| Crystal | Space group | Functional | Computed energy gap [eV] |
|---|---|---|---|
| cubic Ag3AsSe4 | P-43m | r²SCAN+rVV10 | 0.0 |
| Na3Ga3VO8 | C2/m | HSE06 | 3.0 |
| orthorhombic HfNbGe | Pnma | r2SCAN | 0.0 |
| tetragonal Ca2Rh2GeSi | P4mm | HSE06 | 0.0 |
| Am5S6 | C2/m | HSE06 | 0.0 |
| orthorhombic La3IO8 | Cmcm | HSE06 | 4.2 |
| Yb2CuGe4O12 | P-1 | HSE06 | 4.3 |
| trigonal HfVGaN | P-3m1 | r2SCAN | 0.0 |
| NiMn5(PO4)6 | R3 | HSE06 | 1.5 |
| triclinic C6H11N7O4 | P-1 | HSE06 | 3.7 |
| KSe3 | C2 | HSE06 | 1.2 |
| trigonal Ca3Te2S | P-3m1 | HSE06 | 2.2 |
| tetragonal K2YbMgP2 | P-4m2 | HSE06 | 1.5 |
| orthorhombic SrCo2AsN | Cmcm | HSE06 | 0.0 |
| orthorhombic Fr2LiAsO4 | Cmc2_1 | HSE06 | 5.2 |
| tetragonal Rb2OsO2Br4 | I4/mmm | HSE06 | 2.9 |
| In2AlF9 | P321 | HSE06 | 7.0 |
| rhombohedral Na2GaPuBr6 | R3 | HSE06 | 2.8 |
| monoclinic Ba3Pd3Ga | C2/m | r2SCAN | 0.0 |
| triclinic CuSnF6 | P-1 | HSE06 | 4.7 |
| triclinic SrZnCo(PO4)2 | P-1 | HSE06 | 4.7 |
| tetragonal BaCuGa3 | I4mm | r2SCAN | 0.0 |
| orthorhombic ScOF | Pmmn | HSE06 | 6.5 |
| KNaB12H12 | P1 | HSE06 | 6.5 |
| orthorhombic RbBaAs | Pnma | HSE06 | 1.7 |
| rhombohedral Pd3Au2In2 | R-3m | HSE06 | 0.0 |
| Ra2MnZn2As2O2 | I4/mmm | HSE06 | 0.0 |
| ScCr2VO6 | R3 | HSE06 | 3.1 |
| rhombohedral Rb2ICl | R-3m | HSE06 | 4.9 |
| triclinic GeClF | P1 | HSE06 | 5.2 |
| CsSrCrF6 | Imma | HSE06 | 5.2 |
| monoclinic Y2Ti4In3C3 | C2/c | r2SCAN | 0.0 |